Simulation summary

crystal  space group  method  remark  result
tetragonal Cu2MgGeSe4  I-42m, tetragonal  DFT-HSE06  -  p-type Fermi surface complexity factor calculated with the HSE06 hybrid functional 1.2; minimum effective mass of holes over all directions at the HSE06 level 0.75 m_0; maximum effective mass of holes over all directions with the HSE06 hybrid functional 0.82 m_0; smallest HSE06 direct gap between the top two valence bands near the band edge 0.02 eV; assured HSE06 complexity factor for holes 1.2; assured DOS mass md* for holes from HSE06 0.87 m_0
defect chalcopyrite zinc gallium telluride  I-4, tetragonal  DFT-HSE06  -  p-type Fermi surface complexity factor calculated with the HSE06 hybrid functional 1.1; minimum effective mass of holes over all directions at the HSE06 level 0.52 m_0; maximum effective mass of holes over all directions with the HSE06 hybrid functional 0.53 m_0; smallest HSE06 direct gap between the top two valence bands near the band edge 0.03 eV; assured HSE06 complexity factor for holes 1.1; assured DOS mass md* for holes from HSE06 0.57 m_0
zinc-blende germanium carbide  F-43m, cubic  DFT-HSE06  -  p-type Fermi surface complexity factor calculated with the HSE06 hybrid functional 3.4; minimum effective mass of holes over all directions at the HSE06 level 0.57 m_0; maximum effective mass of holes over all directions with the HSE06 hybrid functional 0.57 m_0; smallest HSE06 direct gap between the top two valence bands near the band edge 0.00 eV; assured HSE06 complexity factor for holes 3.4; assured DOS mass md* for holes from HSE06 1.28 m_0
Cu3SbTe3  R-3  DFT-HSE06  -  p-type Fermi surface complexity factor calculated with the HSE06 hybrid functional 7.4; minimum effective mass of holes over all directions at the HSE06 level 0.32 m_0; maximum effective mass of holes over all directions with the HSE06 hybrid functional 0.96 m_0; smallest HSE06 direct gap between the top two valence bands near the band edge 0.01 eV; assured HSE06 complexity factor for holes 7.4; assured DOS mass md* for holes from HSE06 1.55 m_0
rhombohedral CdInSbTe  R3m, rhombohedral  DFT-HSE06  -  p-type Fermi surface complexity factor calculated with the HSE06 hybrid functional 1.2; minimum effective mass of holes over all directions at the HSE06 level 0.17 m_0; maximum effective mass of holes over all directions with the HSE06 hybrid functional 0.86 m_0; smallest HSE06 direct gap between the top two valence bands near the band edge 0.09 eV; assured HSE06 complexity factor for holes 1.2; assured DOS mass md* for holes from HSE06 0.26 m_0
monoclinic ZnSnSbP  Cc, monoclinic  DFT-HSE06  -  p-type Fermi surface complexity factor calculated with the HSE06 hybrid functional 1.5; minimum effective mass of holes over all directions at the HSE06 level 0.10 m_0; maximum effective mass of holes over all directions with the HSE06 hybrid functional 1.10 m_0; smallest HSE06 direct gap between the top two valence bands near the band edge 0.10 eV; assured HSE06 complexity factor for holes 1.5; assured DOS mass md* for holes from HSE06 0.29 m_0
stannite Cu2BeSnS4  -  DFT-HSE06  -  p-type Fermi surface complexity factor calculated with the HSE06 hybrid functional 2.0; minimum effective mass of holes over all directions at the HSE06 level 0.73 m_0; maximum effective mass of holes over all directions with the HSE06 hybrid functional 0.73 m_0; smallest HSE06 direct gap between the top two valence bands near the band edge 0.02 eV; assured HSE06 complexity factor for holes 2.0; assured DOS mass md* for holes from HSE06 1.18 m_0
rock-salt lead monoselenide  Fm-3m, cubic  DFT-HSE06  -  p-type Fermi surface complexity factor calculated with the HSE06 hybrid functional 3.0; minimum effective mass of holes over all directions at the HSE06 level 0.07 m_0; maximum effective mass of holes over all directions with the HSE06 hybrid functional 0.07 m_0; smallest HSE06 direct gap between the top two valence bands near the band edge 1.58 eV; assured HSE06 complexity factor for holes 3.0; assured DOS mass md* for holes from HSE06 0.16 m_0
orthorhombic AgGaTeSe  I2_12_12_1, orthorhombic  DFT-HSE06  -  p-type Fermi surface complexity factor calculated with the HSE06 hybrid functional 0.9; minimum effective mass of holes over all directions at the HSE06 level 0.41 m_0; maximum effective mass of holes over all directions with the HSE06 hybrid functional 0.68 m_0; smallest HSE06 direct gap between the top two valence bands near the band edge 0.08 eV; assured HSE06 complexity factor for holes 0.9; assured DOS mass md* for holes from HSE06 0.44 m_0
tetragonal magnesium germanium diarsenide  I-42d, tetragonal  DFT-HSE06  -  p-type Fermi surface complexity factor calculated with the HSE06 hybrid functional 0.9; minimum effective mass of holes over all directions at the HSE06 level 0.21 m_0; maximum effective mass of holes over all directions with the HSE06 hybrid functional 0.48 m_0; smallest HSE06 direct gap between the top two valence bands near the band edge 0.13 eV; assured HSE06 complexity factor for holes 0.9; assured DOS mass md* for holes from HSE06 0.31 m_0
orthorhombic dineodymium trisulfide  -  DFT-HSE06  without spin-orbit coupling  p-type Fermi surface complexity factor calculated with the HSE06 hybrid functional 4.1; minimum effective mass of holes over all directions at the HSE06 level 0.62 m_0; maximum effective mass of holes over all directions with the HSE06 hybrid functional 1.23 m_0; smallest HSE06 direct gap between the top two valence bands near the band edge 0.00 eV; assured HSE06 complexity factor for holes 3.0; assured DOS mass md* for holes from HSE06 1.43 m_0
orthorhombic SrSnS3  Pnma, orthorhombic  DFT-HSE06  -  p-type Fermi surface complexity factor calculated with the HSE06 hybrid functional 6.4; minimum effective mass of holes over all directions at the HSE06 level 0.60 m_0; maximum effective mass of holes over all directions with the HSE06 hybrid functional 47.46 m_0; smallest HSE06 direct gap between the top two valence bands near the band edge 0.00 eV; assured HSE06 complexity factor for holes 6.4; assured DOS mass md* for holes from HSE06 3.21 m_0
orthorhombic SrPrCuSe3  Pnma, orthorhombic  DFT-HSE06  without spin-orbit coupling  p-type Fermi surface complexity factor calculated with the HSE06 hybrid functional 2.1; minimum effective mass of holes over all directions at the HSE06 level 0.94 m_0; maximum effective mass of holes over all directions with the HSE06 hybrid functional 1.79 m_0; smallest HSE06 direct gap between the top two valence bands near the band edge 0.00 eV; assured HSE06 complexity factor for holes 2.1; assured DOS mass md* for holes from HSE06 1.90 m_0
chalcopyrite BeGeAs2  -  DFT-HSE06  -  p-type Fermi surface complexity factor calculated with the HSE06 hybrid functional 1.3; minimum effective mass of holes over all directions at the HSE06 level 0.34 m_0; maximum effective mass of holes over all directions with the HSE06 hybrid functional 0.37 m_0; smallest HSE06 direct gap between the top two valence bands near the band edge 0.03 eV; assured HSE06 complexity factor for holes 1.3; assured DOS mass md* for holes from HSE06 0.40 m_0
HgBeTe2  I-42d  DFT-HSE06  -  p-type Fermi surface complexity factor calculated with the HSE06 hybrid functional 1.4; minimum effective mass of holes over all directions at the HSE06 level 0.43 m_0; maximum effective mass of holes over all directions with the HSE06 hybrid functional 0.46 m_0; smallest HSE06 direct gap between the top two valence bands near the band edge 0.01 eV; assured HSE06 complexity factor for holes 1.4; assured DOS mass md* for holes from HSE06 0.57 m_0
wurtzite-derived beryllium silicon nitride  -  DFT-HSE06  -  p-type Fermi surface complexity factor calculated with the HSE06 hybrid functional 1.6; minimum effective mass of holes over all directions at the HSE06 level 0.90 m_0; maximum effective mass of holes over all directions with the HSE06 hybrid functional 2.53 m_0; smallest HSE06 direct gap between the top two valence bands near the band edge 0.01 eV; assured HSE06 complexity factor for holes 1.6; assured DOS mass md* for holes from HSE06 2.14 m_0
tetragonal In2SnTe4  I-4, tetragonal  DFT-HSE06  -  p-type Fermi surface complexity factor calculated with the HSE06 hybrid functional 6.5; minimum effective mass of holes over all directions at the HSE06 level 0.37 m_0; maximum effective mass of holes over all directions with the HSE06 hybrid functional 4.23 m_0; smallest HSE06 direct gap between the top two valence bands near the band edge 0.52 eV; assured HSE06 complexity factor for holes 6.5; assured DOS mass md* for holes from HSE06 1.83 m_0
trigonal InSiSe3  P-31m, trigonal  DFT-HSE06  -  p-type Fermi surface complexity factor calculated with the HSE06 hybrid functional 6.6; minimum effective mass of holes over all directions at the HSE06 level 0.49 m_0; maximum effective mass of holes over all directions with the HSE06 hybrid functional 1.71 m_0; smallest HSE06 direct gap between the top two valence bands near the band edge 0.05 eV; assured HSE06 complexity factor for holes 6.6; assured DOS mass md* for holes from HSE06 3.28 m_0
MgB4  Pnma  DFT-HSE06  -  p-type Fermi surface complexity factor calculated with the HSE06 hybrid functional 1.4; minimum effective mass of holes over all directions at the HSE06 level 0.15 m_0; maximum effective mass of holes over all directions with the HSE06 hybrid functional 0.65 m_0; smallest HSE06 direct gap between the top two valence bands near the band edge 2.06 eV; assured HSE06 complexity factor for holes 1.4; assured DOS mass md* for holes from HSE06 0.38 m_0
beta-beryllium monoxide  -  DFT-HSE06  -  p-type Fermi surface complexity factor calculated with the HSE06 hybrid functional 3.4; minimum effective mass of holes over all directions at the HSE06 level 1.23 m_0; maximum effective mass of holes over all directions with the HSE06 hybrid functional 2.90 m_0; smallest HSE06 direct gap between the top two valence bands near the band edge 0.02 eV; assured HSE06 complexity factor for holes 3.4; assured DOS mass md* for holes from HSE06 3.43 m_0
orthorhombic In5As3Se3  Pmm2, orthorhombic  DFT-HSE06  -  p-type Fermi surface complexity factor calculated with the HSE06 hybrid functional 1.8; minimum effective mass of holes over all directions at the HSE06 level 0.43 m_0; smallest HSE06 direct gap between the top two valence bands near the band edge 0.11 eV; assured HSE06 complexity factor for holes 1.8; assured DOS mass md* for holes from HSE06 1.67 m_0
monoclinic tetraboron carbide  Cm, monoclinic  DFT-HSE06  -  p-type Fermi surface complexity factor calculated with the HSE06 hybrid functional 1.2; minimum effective mass of holes over all directions at the HSE06 level 0.36 m_0; maximum effective mass of holes over all directions with the HSE06 hybrid functional 1.27 m_0; smallest HSE06 direct gap between the top two valence bands near the band edge 1.27 eV; assured HSE06 complexity factor for holes 1.2; assured DOS mass md* for holes from HSE06 0.62 m_0
tetragonal AgGa2AsSe2  I-4m2, tetragonal  DFT-HSE06  -  p-type Fermi surface complexity factor calculated with the HSE06 hybrid functional 1.0; minimum effective mass of holes over all directions at the HSE06 level 0.33 m_0; maximum effective mass of holes over all directions with the HSE06 hybrid functional 0.74 m_0; smallest HSE06 direct gap between the top two valence bands near the band edge 0.13 eV; assured HSE06 complexity factor for holes 1.0; assured DOS mass md* for holes from HSE06 0.41 m_0
InAlSb2  P-4m2  DFT-HSE06  -  p-type Fermi surface complexity factor calculated with the HSE06 hybrid functional 0.7; minimum effective mass of holes over all directions at the HSE06 level 0.25 m_0; maximum effective mass of holes over all directions with the HSE06 hybrid functional 0.43 m_0; smallest HSE06 direct gap between the top two valence bands near the band edge 0.11 eV; assured HSE06 complexity factor for holes 0.7; assured DOS mass md* for holes from HSE06 0.23 m_0
orthorhombic HgCd2Te2S  Cmc2_1, orthorhombic  DFT-HSE06  -  p-type Fermi surface complexity factor calculated with the HSE06 hybrid functional 0.9; minimum effective mass of holes over all directions at the HSE06 level 0.51 m_0; maximum effective mass of holes over all directions with the HSE06 hybrid functional 1.12 m_0; smallest HSE06 direct gap between the top two valence bands near the band edge 0.04 eV; assured HSE06 complexity factor for holes 0.9; assured DOS mass md* for holes from HSE06 0.67 m_0
monoclinic zinc diarsenide  P2_1/c, monoclinic  DFT-HSE06  -  p-type Fermi surface complexity factor calculated with the HSE06 hybrid functional 4.0; minimum effective mass of holes over all directions at the HSE06 level 0.14 m_0; maximum effective mass of holes over all directions with the HSE06 hybrid functional 6.55 m_0; smallest HSE06 direct gap between the top two valence bands near the band edge 0.00 eV; assured HSE06 complexity factor for holes 4.0; assured DOS mass md* for holes from HSE06 0.87 m_0
tetragonal ZnBeSi2N4  I-4, tetragonal  DFT-HSE06  -  p-type Fermi surface complexity factor calculated with the HSE06 hybrid functional 3.4; minimum effective mass of holes over all directions at the HSE06 level 1.57 m_0; maximum effective mass of holes over all directions with the HSE06 hybrid functional 16.89 m_0; smallest HSE06 direct gap between the top two valence bands near the band edge 0.14 eV; assured HSE06 complexity factor for holes 3.0; assured DOS mass md* for holes from HSE06 4.16 m_0
zinc-blende beryllium selenide  F-43m, cubic  DFT-HSE06  -  p-type Fermi surface complexity factor calculated with the HSE06 hybrid functional 2.1; minimum effective mass of holes over all directions at the HSE06 level 0.54 m_0; maximum effective mass of holes over all directions with the HSE06 hybrid functional 0.54 m_0; smallest HSE06 direct gap between the top two valence bands near the band edge 0.00 eV; assured HSE06 complexity factor for holes 2.1; assured DOS mass md* for holes from HSE06 0.90 m_0
tetragonal AgCuAl2Te4  I-4, tetragonal  DFT-HSE06  -  p-type Fermi surface complexity factor calculated with the HSE06 hybrid functional 1.0; minimum effective mass of holes over all directions at the HSE06 level 0.49 m_0; maximum effective mass of holes over all directions with the HSE06 hybrid functional 0.62 m_0; smallest HSE06 direct gap between the top two valence bands near the band edge 0.02 eV; assured HSE06 complexity factor for holes 1.0; assured DOS mass md* for holes from HSE06 0.58 m_0
orthorhombic BiInTe  Pnma, orthorhombic  DFT-HSE06  -  p-type Fermi surface complexity factor calculated with the HSE06 hybrid functional 2.7; minimum effective mass of holes over all directions at the HSE06 level 0.26 m_0; maximum effective mass of holes over all directions with the HSE06 hybrid functional 3.54 m_0; smallest HSE06 direct gap between the top two valence bands near the band edge 0.23 eV; assured HSE06 complexity factor for holes 2.7; assured DOS mass md* for holes from HSE06 0.84 m_0
HgCd3Te4  P-43m  DFT-HSE06  -  p-type Fermi surface complexity factor calculated with the HSE06 hybrid functional 1.9; minimum effective mass of holes over all directions at the HSE06 level 0.48 m_0; maximum effective mass of holes over all directions with the HSE06 hybrid functional 0.48 m_0; smallest HSE06 direct gap between the top two valence bands near the band edge 0.00 eV; assured HSE06 complexity factor for holes 1.9; assured DOS mass md* for holes from HSE06 0.74 m_0
orthorhombic Ag2SiTe2Se  Cmc2_1, orthorhombic  DFT-HSE06  -  p-type Fermi surface complexity factor calculated with the HSE06 hybrid functional 1.2; minimum effective mass of holes over all directions at the HSE06 level 0.43 m_0; maximum effective mass of holes over all directions with the HSE06 hybrid functional 1.77 m_0; smallest HSE06 direct gap between the top two valence bands near the band edge 0.38 eV; assured HSE06 complexity factor for holes 1.2; assured DOS mass md* for holes from HSE06 0.93 m_0